Computed values

CoAl(110) slab with one Ir atom substituted at the Co site 2.1 Å below its Al/Co-terminated surface by rev-vdW-DF2 -> height of Ir above the clean surface's top atoms -2.11 Å, displacement of Ir from the lattice site 0.03 Å, distance from Ir to the nearest Al 2.50 Å, distance from Ir to the nearest Co 2.80 Å, Bader charge of Ir -2.83 e, largest displacement of a host atom 0.10 Å